According to r2SCAN meta-GGA, an O atom (bonded to 2 In and 2 Ga; 3.44 Å from the defect) at an O vacancy with one H 2.6 Å away (charge -1; as H on metal; the missing O was bonded to 2 In and 1 Ga; the metals nearest to the vacant site are In at 1.4 Å, In at 1.9 Å, Ga at 2.2 Å, In at 3.4 Å and In at 3.4 Å) in amorphous In-Ga mixed oxide with a molar In-to-Ga ratio of 2:1 (remark: not checked against measurements; a learned potential made the glass; metals trap two of the electrons, and in HSE06 such forms are almost never as stable as charge +1; without the cell's charged background, about 0.2 eV higher per unit of positive charge; with the core hole its sign may differ) has an O 1s binding energy shift in the initial-state approximation, relative to the O mean in the pristine film of 0.26 eV and an initial-state chemical shift of the O 1s XPS binding energy from the same atom's defect-free value of -0.07 eV.
At the optB86b-vdW on r2SCAN geometries level, Cr on Ni's site in Ni3Si [Pm-3m] (remark: not checked against measurements) shows a heat of solution of chromium (references: bulk Cr and bulk Ni) of 0.94 eV.
At the r2SCAN-D4/SMD//B3LYP-D4 level, the aq. reaction producing SiF(OH)(GeH3)(SiH3) + GeH4 from HF + Si(OH)(GeH3)2(SiH3) (1 molar in pure water, molecules treated as undissociated, explicit solvent omitted) (remark: checked against only a few measurements; the continuum hydrates HF too weakly) shows a ΔG of reaction (25 °C) of -115.0 kJ/mol.
According to G0W0@ωB97X-D3(BJ)//ωB97X-D3(BJ), gaseous GaH2(NH3) (name: amminedihydridogallium) (remark: not checked against measurements) has a binding energy of occupied level 7 counted down from the HOMO, degenerate levels counted once of 15.3 eV, a binding energy of occupied level 8 counted down from the HOMO, degenerate levels counted once of 18.4 eV, a binding energy of occupied level 9 counted down from the HOMO, degenerate levels counted once of 25.0 eV and a binding energy of occupied level 10 counted down from the HOMO, degenerate levels counted once of 29.5 eV.
According to HSE06 on r2SCAN geometries, an O atom (bonded to 1 Ga and 2 Zn; 3.36 Å from the defect) at an O vacancy holding one H (charge -1; as H on metal; the missing O was bonded to 4 Zn; nearest metals Zn at 1.6 Å, Zn at 1.8 Å, Zn at 1.8 Å, Zn at 2.5 Å and Zn at 3.4 Å) in amorphous Ga-Zn mixed oxide with a molar Ga-to-Zn ratio of 1:5 (remark: such values missed their lab check; a learned potential made the glass; metals trap two of the electrons, and in HSE06 such forms are almost never as stable as charge +1) has a ¹⁷O quadrupole coupling constant (C_Q) of 4.56 MHz.
At the PBEsol on r2SCAN geometries level, bismuth interstitial in amorphous WSi2 (starting positions at the largest voids, after relaxation, mean over sites) (remark: the same calculation in r2SCAN missed its lab check; a learned potential made the glass; other atoms move most in some hops; a lower path may be missing; single hops understate the barrier to diffusion) shows a min Em (single hop) of 1.21 eV and an E_sol(TS) of the lowest-barrier hop, ref. bulk Bi of 3.49 eV.
According to HSE06 hybrid DFT, a La–La defect pair (La_Zr–La_Zr) in m-ZrO2 (charge -1, spin 1/2, about C1 symmetry, nucleus: O with 2 Zr at 2.18 Å and 1 La at 2.54 Å, with the most spin) (remark: this charge is never the stable one) has a principal component of A(¹⁷O) with the smallest absolute value of 76.9 MHz, a principal component of A(¹⁷O) with the second-largest magnitude of 77.1 MHz, a ¹⁷O principal hyperfine coupling constant (largest in magnitude) of -292 MHz and a core correction A1c to the ¹⁷O Fermi-contact hyperfine coupling of 105 MHz.
At the HSE06 hybrid DFT level, N_O with added F near the a-HfO2/a-In2O3 interface (5.5 Å into the a-In2O3 from interface 1) (remark: one site in one model; includes a wider rearrangement of the stack; an unsure charge correction; its depth differs with its charge; not checked against measurements) shows a F binding energy at fixed charge state q = +6 (free-atom reference, positive = bound) of 4.16 eV, an Eb(F) at EF = EV of a-In2O3 (vs. free F atom, Eb > 0 means bound) of 2.17 eV and a fluorine binding energy (positive when bound, relative to the free atom) for a midgap Fermi level in amorphous In2O3 of 3.19 eV.
According to r2SCAN+rVV10, m-phase HfO2 (P21/c) containing calcium at 6.25% and tantalum at 12.5% of all cations (zero stress, one Hf26Ta4Ca2O64 special quasirandom structure (SQS)) has a mean static dielectric constant at fixed strain of 18.1, a smallest principal component of the clamped static dielectric tensor of 14.7, an intermediate principal static dielectric constant at constant strain of 19.0 and a largest principal static dielectric constant at fixed strain of 20.7.
At the HSE06 ΔSCF on r2SCAN+rVV10 geometries level, a surface Hf atom (bonded to 6 O, and to F of the adsorbate; 3.7 Å below the adsorbate-free surface's top heavy atom) beside intact adsorbed MoF6 on a-HfO2 (6.7 F/nm²) (coverage 0.84 × 10¹⁴ cm⁻²) (remark: its lab check passed, but had no case like this; one small patch, and a learned potential made the glass; the surface is metastable, as it has a lower form; a bond of the surface opens; less sure for a transition metal in a compound) shows a Hf 4f7/2 binding energy shift relative to the substrate peak of 0.29 eV.
At the PBEsol on HSE06 geometries level, Ga on Al's site next to O on N's site in wurtzite AlN [P63mc] (charge 0, spin 1/2, about Cs symmetry, nucleus: Al with 4 N at 1.89 to 1.90 Å, 5.34 Å from the atom with the most spin, mean of 2 alike) (remark: this charge is never the stable one; the isotropic part lacks core polarization) shows a ²⁷Al Fermi contact coupling A_iso of 9.39 MHz and a ²⁷Al dipolar hyperfine coupling b (A∥ = a_iso + 2b) of 0.37 MHz.
At the HSE06 hybrid DFT level, a B–C defect pair (B_Si–C_Si) in 4H-SiC (4H polytype, charge 0, spin 1/2, on the quasi-cubic site of Si and the quasi-cubic site of Si, about C1 symmetry, nucleus: Si with 4 C at 1.88 to 1.92 Å, 4.31 Å from the atom with the most spin) (remark: the isotropic part lacks core polarization) shows a ²⁹Si principal hyperfine coupling constant (smallest in magnitude) of -13.7 MHz, a ²⁹Si A-tensor principal component of second-largest magnitude of -14.0 MHz and a ²⁹Si A-tensor eigenvalue of greatest magnitude of -21.6 MHz.
At the harmonic transition-state theory on r2SCAN+rVV10//rev-vdW-DF2 level, the reaction Mo(PF3)6* → Mo(PF3)5* + PF3* on Si-terminated tetragonal MoSi2(112) precovered with 3.6 I per nm² (surface cell area 1.65 nm²) (remark: the same calculation in rev-vdW-DF2 missed its lab check on clean surfaces' barriers; the surface itself rearranges; only an estimate, as no saddle converged; may be too fast, as any rise to the separated fragments isn't counted) shows a log10 of the forward rate coefficient in s⁻¹ at 200 °C of -20.8, a log10 of the forward rate coefficient in s⁻¹ at 300 °C of -15.4, a log10 of the forward rate coefficient in s⁻¹ at 400 °C of -11.6 and a log10(sr) at 300 °C, with sr the reactive sticking coefficient without blocking by the layer of -26.9.
At the HISS level, V_Si near the nitrided SiO2/4H-SiC interface on the polar faces (0.6 Å into the 4H-SiC from interface 1, the Si face, (0001), of 4H-SiC against nitrided SiO2, at a site bonded to 3 C + 1 N, Fermi level at the VBM of 4H-SiC, against Si) (remark: one site in one model; not checked against measurements) shows a formation energy, charge state -2 of 12.94 eV, a formation energy, charge state -3 of 16.37 eV and a formation energy, charge state -4 of 20.43 eV.
According to RPBE on rescaled r2SCAN geometries, F at a vacancy trap on the P sublattice of hexagonal MoP [P-6m2] (F neighbouring 6 Mo and 1 P, vacancy creation included, F from HF precursor giving off H2, P removed to its elemental phase) (remark: not checked against measurements) has a heat of solution without zero-point correction of 3.97 eV and an energy of solution corrected for zero-point vibrations using r2SCAN frequencies of 3.91 eV.
At the ωB97M-V//r2SCAN+rVV10 level, the reaction PH3(g) + Cl* → PH2* + HCl(g) (exchange with a surface group; the two bonds swap partners) at a surface Ge atom on Cl-covered Ge(001)-2×1 (2.56 nm² cell) (remark: not checked against measurements) shows a ΔE‡ (from the adsorbed state) of 0.68 eV, a saddle-point energy relative to the separated reactants of 0.48 eV, an Ea,rev (from adsorbed products) of 0.51 eV and an overall activation energy, largest rise from any state to a later one, with desorption included of 0.68 eV.
At the PBEsol ΔSCF on r2SCAN+rVV10 geometries level, a surface Rh atom (bonded to 9 Rh, and to C of the adsorbate; 0.1 Å above the adsorbate-free surface's top heavy atom; one of 2 alike) beside the adsorbed product of the step Ni(CO)4 → Ni(CO)3* + CO* on Rh(111) (clean surface) (coverage 1.01 × 10¹⁴ cm⁻²) (remark: its lab check passed, but had no case like this; the product may have lower forms) shows a Rh 3d5/2 binding energy (referenced to the Fermi level, calibrated to one measured line) of 306.90 eV and a Rh 3d5/2 binding energy shift relative to the substrate peak of -0.32 eV.
According to r2SCAN on HSE06 geometries, a substitutional Cd impurity at the Mg site (Cd_Mg) in cubic MgO [Fm-3m] (charge +1, spin 1/2, about D2h symmetry, nucleus: O with 5 Mg at 2.12 to 2.16 Å and 1 Cd at 2.14 Å, with the most spin, mean of 2 alike) (remark: in a test radical the isotropic part was over 25% off the all-electron value) has an isotropic hyperfine interaction with the oxygen-17 nucleus of -35.0 MHz and a ¹⁷O anisotropic hfi parameter (A∥ − a)/2 of -32.1 MHz.
At the ωB97M-V//ωB97X-D3(BJ) level, the gas-phase metathesis reaction Cu(C5H7O2)2 + SiCl4 ⟶ Cu(C5H7O2)Cl + SiCl3OC(CH3)(CHC(CH3)(O)) (acac: acetylacetonate) (remark: not checked against measurements) shows a transition-state enthalpy at 298 K relative to the separated reactants, doublet path, step 1 of 2 of 37.7 kJ/mol.
According to r2SCAN+rVV10, Si in an interstitial position (Si_i) in zinc-blende CdTe [F-43m] has a net atomic charge of Si from Bader analysis, defect charge state +2 of 0.46 e and a net atomic charge of Si from Bader analysis, defect charge state 0 of 0.22 e.
According to ωB97M-V/SMD//B3LYP-D4, the aqueous cleavage of the B-O bond of B(OH)2-OPO(OH)2 (a cluster model of borophosphosilicate glass) by H3PO4 (3 further explicit waters, etchant at 1 mol/L, associative path) (remark: this method missed its lab check; a lower path may exist) has a contribution of the gas-phase electronic energy to Δ‡G at T = 25 °C of 1.0 kJ/mol, a continuum solvation contribution to the Gibbs energy of activation at 25 °C of 19.4 kJ/mol, a zero-point energy contribution to the Gibbs free energy of activation at 25 °C of -0.6 kJ/mol, a finite-temperature enthalpy correction to the Gibbs free energy barrier (without ZPVE) at 25 °C of -0.3 kJ/mol and an activation entropy term −TΔS‡ at 25 °C of 0.2 kJ/mol.
At the RPBE//rev-vdW-DF2 level, Al(N(CH3)2)(Me-amd) adsorbed on Al-terminated NiAl(100) (Me-amd: N,N'-dimethylacetamidinate) (remark: the same calculation in rev-vdW-DF2 missed its lab check) shows a formation energy relative to Al(s), CH4(g), NH3(g) and H2(g) of 5.60 eV.
At the r2SCAN meta-GGA level, zinc-blende-type ZnS alloyed with Cd at a cation fraction of 8.33% (zero stress, one Zn44Cd4S48 special quasirandom structure (SQS)) (remark: not checked against measurements) shows an a lattice parameter of 5.429 Å.
According to ωB97M-V/SMD//B3LYP-D4, the second intermediate in the aqueous cleavage of the Ge-Ge bond of GeH3-GeH3 (a cluster model of germanium) by F⁻ with NH4⁺ (3 further explicit waters, etchant at 1 mol/L, its parts already together, direct path with no adduct; at this point: with the bond broken and a new group on the center) has an IAO atomic charge at the Ge centre of 0.84 e and a partial charge on the leaving germanium from intrinsic atomic orbital analysis of -0.39 e.
According to harmonic transition-state theory on optB88-vdW//rev-vdW-DF2, the surface reaction N2H4(ads) → 2 NH2(ads) on Ir(211) with 1.6 preadsorbed acetylacetonate ligands per nm² (1.82 nm² cell, acac: acetylacetonate) (remark: the same calculation in rev-vdW-DF2 missed its lab check on clean surfaces' barriers; the layer has a lower arrangement that the search missed; the layer rearranges into a higher form than its reference, and a lower one may exist; the search may have missed a lower arrangement of the layer; any barrier to entering the layer is left out) has a log10(sr) at 300 °C, with sr the reactive sticking coefficient without blocking by the layer of 0.0.
At the r2SCAN meta-GGA level, cubic ZnSe [F-43m] (tensile loading in the [111] direction, uniaxial stress state) (remark: not checked against measurements) shows an engineering strain at the peak of the tensile stress–strain curve of 13.6 %.
According to HSE06 ΔSCF on r2SCAN geometries, a Ga atom (with a share of the trapped electrons; neighbours O at 1.87, 1.89 and 2.09 Å; nearest metal Zn at 2.47 Å; 1.49 Å from the defect) at an O vacancy (charge 0; the missing O was bonded to 1 In, 2 Ga and 1 Zn; nearest metals Ga at 1.5 Å, Zn at 1.7 Å, Ga at 2.3 Å, In at 2.3 Å and Ga at 3.5 Å) in amorphous mixed oxide of indium, gallium and zinc in the atomic proportions 1:4:1 (remark: not checked against measurements; a learned potential made the glass) has a Ga 2p core-level shift (CLS) from the mean Ga binding energy in the pristine film of -0.72 eV.
At the r2SCAN+rVV10//rev-vdW-DF2 level, CH3CH(CH3)NCCH3* → CH3CH(CH3)NCCH2* + H* on the Ni/Si-terminated NiSi(010) surface (lattice parameters b < a < c) (remark: the same calculation in rev-vdW-DF2 missed its lab check) shows a reaction barrier measured from the adsorbed reactant of 0.92 eV.
According to PBEsol on r2SCAN geometries, antimony impurity atoms dissolved in cubic TiN [Fm-3m] (chemical-potential range limited by precipitation of the pure elements or by vacancies forming spontaneously, without other compounds as competing phases) (remark: the same calculation in r2SCAN missed its lab check) has an activation energy for Ti-vacancy-mediated diffusion at equilibrium under Ti-rich conditions, referenced to the most stable site of 6.01 eV, an equilibrium activation energy Q for diffusion via N vacancies in the Ti-rich limit, measured from its lowest-energy site of 3.98 eV, an equilibrium activation energy Q for diffusion via Ti vacancies in the N-rich limit, measured from its lowest-energy site of 3.47 eV and an activation energy for N-vacancy-mediated diffusion at equilibrium under N-rich conditions, referenced to the most stable site of 11.60 eV.
At the HSE06 hybrid DFT level, a vacancy of O next to a vacancy of O in HfZrO4 [Pc] (on the O site with 2 Hf + 1 Zr neighbours at a mean 2.11 Å and the O site with 2 Hf + 2 Zr neighbours at a mean 2.19 Å, net spin 1 μB at charge -1 and 0 μB at charge -2, in a metastable form at charge -1) (remark: one charge is never the lowest (negative U); the host also self-traps holes; such energies were too low in their lab check) shows a vertical transition energy for radiative hole capture, initial charge state -2 of 4.12 eV and a vertical hole photoionization energy of the defect in charge state -1 of 5.60 eV.
At the PBE0-D3(BJ)/SMD//B3LYP-D4 level, the cleavage of the Ge–Si bond by aqueous NH2O⁻ in the Ge(SiH3)2(OH)-SiH3 cluster model of SiGe (with 3 extra explicit water molecules and 1 M etchant, via an associative route) (remark: this method missed its lab check; no saddle was found, so a constrained structure stands in for it) shows a ΔG(isolated reactants → transition state 2) for cleavage of the Ge–Si bond at 25 °C of 93.5 kJ/mol.
At the HSE06 on r2SCAN geometries level, an O atom (bonded to 1 In, 1 Ga and 2 Zn; 3.03 Å from the defect) at interstitial H (charge -1; as H on metal; nearest metals Ga at 1.7 Å, Zn at 1.8 Å, Zn at 2.3 Å, Ga at 2.4 Å and Ga at 3.5 Å) in amorphous mixed oxide of indium, gallium and zinc in the atomic proportions 1:1:2 (remark: such values missed their lab check; a learned potential made the glass; usually not the lowest form at this charge) shows a ¹⁷O quadrupole coupling constant (C_Q) of 3.60 MHz.